## cubic Al2Zr3O (P4_132), (111) surface plane, Zr3O3 termination above 3 Zr
DFT-r2SCAN results
WF: 3.33 eV

## triclinic iron(II) diphosphate (P-1), (001) surface plane, 2 O termination above Fe, from the bulk band edges
r2SCAN+U results
electron affinity (EA): 2.45 eV

## cubic ordered Ga0.75Al0.25P (P-43m), iron dopant on a gallium site
r2SCAN with HSE06 band edges results
acceptor ionization energy (0/-1): 1.04 eV
charge-state transition level (0/-1) under the CBM: 1.25 eV
charge-state transition level (-1/-2) referenced to the VBM: 2.17 eV
charge-state transition level (-1/-2) under the CBM: 0.12 eV

## tetragonal Sc11Si10 (I4/mmm), (101) surface plane, 2 Sc termination above 2 Si
DFT-r2SCAN results
WF: 3.35 eV

## monoclinic gallium sesquioxide, fluorine dopant on an oxygen site neighboring a sulfur dopant on an oxygen site
DFT-HSE06 results
remark: the host may rearrange around F_O–S_O(+5); F_O–S_O(+5) may not be converged
total magnetic moment in charge state +5: 0 Bohr magnetons

## clinoenstatite (magnesium metasilicate), oxygen self-interstitial, in the growth limit that most favours this defect
r2SCAN with HSE06 band edges results
remark: further charges may be stable
ΔH_f (E_F = E_VBM + E_g/2): 2.63 eV

## wurtzite GaN (P63mc), As on N's site next to B on Ga's site
DFT-HSE06 results
remark: As_N–B_Ga(+4) may not be converged
total magnetic moment in charge state +4: 0 Bohr magnetons

## CdAlAsSe (R3m), As vacancy, in the growth that favours it most
r2SCAN+rVV10 with HSE06 band edges results
remark: further charges may be stable
formation energy at the VBM for charge state +3: 1.29 eV
formation energy at the VBM for charge state +2: 1.96 eV
formation energy at the VBM for charge state +1: 1.99 eV
formation energy at the VBM for charge state 0: 3.12 eV
formation energy at the VBM for charge state -1: 4.58 eV
formation energy at the VBM for charge state -2: 6.33 eV

## monoclinic CeSrI4 (C2/c)
DFT-r2SCAN results
ΔH_f: -1.77 eV atom⁻¹

## hexagonal Ca5P3H (P6_3/mcm), (10-11) surface plane, a half-occupied layer of Ca2H termination above P, from the bulk band edges
DFT-HSE06 results
ionization potential (IP): 3.21 eV

## lithiowodginite (Ta3LiO8), tungsten dopant on a tantalum site, on the 8f position with (x, y, z) = (0.24, 0.09, 0.75)
r2SCAN with HSE06 band edges results
number of unpaired electrons per defect of charge +1: 0.00
number of unpaired electrons per defect of charge 0: 1
number of unpaired electrons per defect of charge -2: 1

## C (Fd-3m), interstitial Cr
r2SCAN with HSE06 band edges results
number of unpaired electrons per defect of charge +2: 0.00
number of unpaired electrons per defect of charge +1: 1
number of unpaired electrons per defect of charge 0: 0.00
number of unpaired electrons per defect of charge -1: 1

## tetragonal ordered CdSn0.5Si0.5P2 (I-4), carbon dopant on a phosphorus site
r2SCAN with HSE06 band edges results
remark: further charges may be stable
acceptor ionization energy (0/-1): 0.15 eV
charge-state transition level (0/-1) under the CBM: 1.80 eV

## Au1−xRhx (x = 0.746) (Fm-3m), randomly mixed alloy
DFT-r2SCAN results
mean atomic volume: 14.7 A^3/atom

## huntite-type yttrium gallium borate (R32), (11-23) surface plane, O (out of BO) termination above a half-occupied layer of B, Y, a half-occupied layer of O, O, O, a half-occupied layer of Ga, BO, 2 O, a half-occupied layer of O and Ga, from the bulk band edges
DFT-r2SCAN results
electron affinity (EA): 1.84 eV

## Ca2Zr3O8 (C2/m), Zr on Ca's site
r2SCAN with HSE06 band edges results
remark: further charges may be stable
number of unpaired electrons per defect of charge +2: 0.00
number of unpaired electrons per defect of charge +1: 1